Compound; Space group; Case; Theory; Remark; Result
Ag3In; Pmmn; (100) surface, 7.1 Å film; OFR2; -; density of states within about 0.2 eV of the Fermi energy 0.471 states/eV per atom
Nb2Pd; Fmmm; (100) surface, 3.6 Å film; DFT-r2SCAN; -; work function 3.94 eV
Fe5Ga3; Cmmm; neutral Fe vacancy (site 1 of 3), 32-atom cell, Fe-rich; PET-OMat-S (machine-learned potential); -; ΔEf 1.19 eV
VWAsP; Pmn2_1; (100) face, 9.8 Å film; DFT-r2SCAN; -; "mean nearest-neighbour (NN) spacing 2.380 Å; extent of the slab's atomic coordinates along the surface normal 8.720 Å; minimum distance between any two atoms 2.305 Å"
ordered ZnTe0.25Se0.75; R-3m; -; PBEsol+D3; doubtful: it includes the strain energy of another functional's geometry; ΔE_mix vs. R-3m ZnTe and R-3m ZnSe 6.755 meV atom⁻¹
TiHfTaSe6; P3m1; -; r²SCAN-L; -; density of states within about 0.4 eV of the Fermi energy 0.344 states/eV per atom
ordered SrMg0.5Zn0.5; Fm-3m; -; SOGGA; -; density of states within about 0.4 eV of the Fermi energy 0.814 states/eV per atom
VPd3; P6_3/mmc; (0001) face, 8.8 Å film; MVS; -; work function 4.74 eV
ordered CdSn0.5Si0.5As2; I-4; (100) face, 12.0 Å film; DFT-HSE06; -; "mean nearest-neighbour (NN) spacing 2.479 Å; extent of the slab's atomic coordinates along the surface normal 12.00 Å; minimum distance between any two atoms 2.348 Å"
ordered RbCd0.5Zn0.5F3; Fm-3m; Hg_Cd center, 1 in 4; DFT-r2SCAN; -; optical transition energy (median) 14.59 eV
Mg2BiN; R-3m; (11-20) face, 4.9 Å film; DFT-PBEsol; -; γ_surf 1.18 J/m2
CoPt4Ni; P4/mmm; (101) face, 10.5 Å film; DFT-r2SCAN; -; "mean nearest-neighbour (NN) spacing 2.560 Å; extent of the slab's atomic coordinates along the surface normal 9.592 Å; minimum distance between any two atoms 2.511 Å"
MgHgO2; C2/c; -; HISS; -; calculated lowest direct bandgap 4.318 eV
HfZr2SnSe8; P-3m1; vanadium dopant on a hafnium site, 1 in 4; rVV10; -; substitution energy E_sub 2.49 eV
SrGaP; Pnma; -; SevenNet-l3i5 (machine-learned potential); -; V/N 24.6 A^3/atom
Hf2ZrRh; P4/mmm; Zr_i^× center, 32-atom cell; HSEsol; -; density of states within about 0.4 eV of the Fermi energy 0.728 states/eV per atom
Fe4RuSi7; I4/mmm; close pair; DFT (LDA); doubtful: it includes the strain energy of another functional's geometry; defect pairing energy (negative when pairing is favourable) 0.509 eV
ordered Y2Si0.5Ge0.5S; I-4m2; (100) face, 14.1 Å film; DFT-PBEsol; -; work function 3.77 eV
ordered Ca2Si0.5Ge0.5O4; Cmmm; -; rigid-ion Morse (force field); -; V/N 11.4 A^3/atom
PtCu6Zn; P4/mmm; -; r²SCAN+SOC; -; density of states within about 0.4 eV of the Fermi energy 0.271 states/eV per atom
ordered Hf2Sn0.5Ge0.5; P4/mcc; v_Hf^× center, 24-atom cell, from the pure elements; r²SCAN+SOC; doubtful: it includes the strain energy of another functional's geometry; ΔEf 3.81 eV
zircon-type LaVO4; -; Li_V center, 1 in 6; DFT-r2SCAN; -; "net spin magnetisation per cell 4 μB; maximum local spin moment 0.807 μB"
ordered Si0.5Ge0.125Sn0.375; R3; v_Si^× center (next to 1 Ge and 3 Sn), 32-atom cell; DFT-PBEsol; -; density of states within about 0.4 eV of the Fermi energy 0.333 states/eV per atom
TaMo4S10; Cm; sheet, 2 layers; rev-vdW-DF2; -; density of states within about 0.2 eV of the Fermi energy 0.234 states/eV per atom